DFT results

| compound | case | functional | remark | thermodynamic charge transition level ε(+1/0) referenced to the Si0.75Ge0.25 valence band maximum [eV] |
|---|---|---|---|---|
| regular Si-Si bond with added H and F near the interface of SiO2 on Si0.75Ge0.25(001) strained to Si | 1.6 Å deep in Si0.75Ge0.25, measured from interface 1 | r2SCAN | one site in one model; one charge is only metastable; its depth differs with its charge; the same calculation in HSE06 missed its lab check | -0.79 |